{"compound": "La3 S1 Te2", "space_group": "P-3m1, #164", "system": "element: S, hole: whole", "method": "r2SCAN, with a whole hole", "first inflection of the S K edge with a whole hole [eV]": 2470.8, "first peak of the S K edge with a whole hole [eV]": 2473.0, "cross-section at the first peak of the S K edge with a whole hole [Mb]": 0.170, "tallest peak of the S K edge with a whole hole [eV]": 2473.0}